fcc Pr (space group Fm-3m) by r²SCAN -> CIELAB lightness 83, CIE a* 1, CIE b* 1, chroma (C*ab) 2
SrLaAgS3 (space group Pnma) by r²SCAN -> average atomic basin volume of silver from Bader analysis 19.5 Å³, average atomic basin volume of strontium from Bader analysis 19.0 Å³, average atomic basin volume of lanthanum from Bader analysis 21.3 Å³, average atomic basin volume of sulfur from Bader analysis 28.2 Å³
orthorhombic TiNb2B4 (space group Immm) by r²SCAN -> ε1 at 633 nm 2.8, imaginary part of the dielectric function at 633 nm 22
cubic Mo3Mn3N (space group Fd-3m) by r2SCAN + SOC -> spin magnetization 0.32 T
orthorhombic Ca3Zn3Ga8 (space group Immm) by r²SCAN -> imaginary part of the interband dielectric function at 3 eV 19, imaginary part of the interband dielectric function at 5 eV 5.1
orthorhombic C7H11LaN10O6 (space group I212121) by r2SCAN+rVV10 -> theoretical density 2.15 g/cm³
tetragonal Ba2MgAu3Ge4 (space group P-4m2) by r²SCAN (remark: metallic, and in good metals electrons carry most of the heat) -> bulk/shear modulus ratio 2.04, longitudinal wave speed cL 3.66 km s⁻¹, transverse speed of sound 1.99 km s⁻¹, average sound velocity 2.22 km s⁻¹, TD 232 K, theoretical minimum κL 0.52 W m⁻¹ K⁻¹
tetragonal Fe3Pd4Cu (space group I4/mmm) by r²SCAN -> ρλ along the worst axis 11.9 ×10⁻¹⁶ Ω m², transport spin polarization 69 %
trigonal lithium hexathiohypodiphosphate (space group P-3m1) by r2SCAN + SOC -> valence-band spin splitting Δv 0.00 meV, spin-splitting parameter α of the valence band 0.00 eV Å, conduction-electron spin splitting 0.00 meV, conduction-band spin-splitting coefficient α 0.00 eV Å
monoclinic Ba2Ca3Pt2 (space group C2/m) by r²SCAN (remark: metallic, and in good metals electrons carry most of the heat) -> bulk/shear modulus ratio 1.82, longitudinal wave speed cL 2.54 km s⁻¹, transverse speed of sound 1.43 km s⁻¹, average sound velocity 1.59 km s⁻¹, TD 146 K, theoretical minimum κL 0.29 W m⁻¹ K⁻¹
rhombohedral LaAgO2 (space group R-3m) by r²SCAN -> Ag 4d orbital occupancy per atom 9.7, occupied Ag 4d band centre relative to the VBM -2.36 eV, La 5d orbital occupancy per atom 1.2, occupied La 5d band centre relative to the VBM -2.13 eV, La 4f orbital occupancy per atom 0.2, occupied La 4f band centre relative to the VBM -1.07 eV
triclinic C24H30F8N2O6 (space group P-1) by r2SCAN+rVV10 shifted to the HSE06 gap -> refractive index in the long-wavelength limit 1.61, optical dielectric constant 2.61, optical constant n at 589 nm 1.64, long-wavelength birefringence 0.207, Δn at 589 nm 0.237, Abbe value 31
monoclinic Li4MnFe3O8 (space group C2/m) by r2SCAN+U -> electron effective mass along a direction 21° from the reciprocal axis c* 1.6 m_0, effective electron mass in the b direction 3.2 m_0
tetragonal Mg3AgZn2 (space group P4/mmm) by r²SCAN -> electric field gradient Vzz at Ag 0.31 ×10²¹ V/m², ηQ(Ag) 0.00, electric field gradient Vzz at Zn -0.49 ×10²¹ V/m², ηQ(Zn) 0.00, Zn quadrupolar coupling constant CQ (absolute value) 1.46 MHz, highest-frequency Zn NQR line 0.437 MHz
orthorhombic Mg3InBi (space group Cmcm) by r2SCAN+rVV10 -> In 5s orbital occupancy per atom 1.5, occupied In 5s band center relative to the Fermi level -5.55 eV, In 5p orbital occupancy per atom 2.9, occupied In 5p band center relative to the Fermi level -3.00 eV, Bi 6s orbital occupancy per atom 1.9, occupied Bi 6s band center relative to the Fermi level -11.30 eV
LaCo3Ge2 (space group P63/mmc) by r²SCAN -> spectral width of the indefinite-permittivity range 0.00 eV, avg. Im ε_inter for λ from 800 to 2500 nm 39
BaPtBiAs (space group Cmcm) by r2SCAN+rVV10 -> average atomic basin volume of barium from Bader analysis 26.9 Å³, average atomic basin volume of platinum from Bader analysis 26.2 Å³, average atomic basin volume of bismuth from Bader analysis 25.4 Å³, average atomic basin volume of arsenic from Bader analysis 27.4 Å³
cubic cobalt antimony sulfide (space group P213) by r²SCAN -> electron band mass 2.70 m_0
cubic Y17Al12 (space group I-43m) by r²SCAN -> volume per atom 24 Å³/atom
monoclinic AgAlSi2O6 (space group C2/c) by r²SCAN -> O 2p orbital occupancy per atom 5.2, occupied O 2p band centre relative to the VBM -3.92 eV
WMo3Te4Se4 (space group P3m1) by r2SCAN+rVV10 -> volume per atom 23 Å³/atom
tetragonal Mg4PtSn3 (space group P4/mmm) by r²SCAN -> reflectance at 450 nm 72 %, reflectance at 550 nm 80 %, reflectance at 633 nm 84 %, reflectance at 650 nm 85 %
monoclinic PaO(AsO4) (space group C2/c) by r²SCAN -> c-axis hole effective mass 0.81 m_0, hole effective mass along a* 13 m_0
orthorhombic Ca2MnTe3 (space group Cmcm) by r2SCAN+rVV10 -> single-crystal elastic constant C44 1.8 GPa, single-crystal elastic constant C55 21.0 GPa, single-crystal elastic constant C66 23.2 GPa
orthorhombic Li2BaP4 (space group Fddd) by r²SCAN -> single-crystal elastic constant C11 86.2 GPa, single-crystal elastic constant C12 35.0 GPa, single-crystal elastic constant C13 45.4 GPa, single-crystal elastic constant C22 51.1 GPa, single-crystal elastic constant C23 32.1 GPa, single-crystal elastic constant C33 63.8 GPa
monoclinic BaBSe3 (space group C2/m) by r2SCAN+rVV10 -> reflectance at 450 nm 12 %, reflectance at 550 nm 35 %, reflectance at 633 nm 38 %, reflectance at 650 nm 39 %
Y3Mg3Cu2Ga (space group P-62m) by r²SCAN -> free-carrier plasma frequency 3.35 eV, vF,rms 3.76 ×10⁵ m/s, interconnect figure of merit ρλ 18.3 ×10⁻¹⁶ Ω m², minimum plasma frequency 2.42 eV, maximum plasma energy ħω_p 4.68 eV, resistivity scaling figure of merit ρλ for the best axis 10.0 ×10⁻¹⁶ Ω m²
monoclinic UBr3F (space group C2/m) by r2SCAN+rVV10 -> magnetic moment 0.4 μB/atom
monoclinic Rb2NdPuTe4 (space group P2/m) by HSE (remark: 4f levels left out) -> calculated E_gap 1.9 eV
monoclinic YIr6B5 (space group C2/m) by r²SCAN -> smallest boron–boron separation d_min 1.79 Å, dNN(Ir–B) 2.00 Å, dNN(Y–B) 3.01 Å
Ca3CuAu6Ge4 (space group Imm2) by r²SCAN -> ρλ along the worst axis 40.7 ×10⁻¹⁶ Ω m²
cubic In7GaP8 (space group F-43m) by r2SCAN+rVV10 -> ΔE(VB1–VB2) 0.00 eV